Simulation summary

loss of one Cl atom from adsorbed MoO2Cl2 to the Mo(110) surface, leaving MoO2Cl* and Cl*, at a chlorine precoverage of 5.3 atoms per nm², 1.12 nm² surface supercell by r2SCAN+rVV10//rev-vdW-DF2 (remark: the same calculation in rev-vdW-DF2 missed its lab check on clean surfaces' barriers; the layer rearranges into a higher form than its reference, and a lower one may exist; an adsorbed state may be short-lived; it may split as it lands) → transition-state energy relative to the adsorbed reactant 0.19 eV